Calculated properties

At the HSE06 level, the C(Si)–Te(Si) complex in Si (charge +1, spin 1/2, about C3v symmetry, nucleus: Te with 3 Si at 2.58 Å, part of the defect, 2.97 Å from the atom with the most spin) (remark: sensitive to the k-mesh; rough, as it's sensitive to the k-mesh; the isotropic part lacks core polarization; in a test radical the isotropic part was over 25% off the all-electron value) shows an isotropic ¹²⁵Te hyperfine coupling a of -1462 MHz and an anisotropic ¹²⁵Te hyperfine constant b (A∥ = a + 2b) of -47.8 MHz.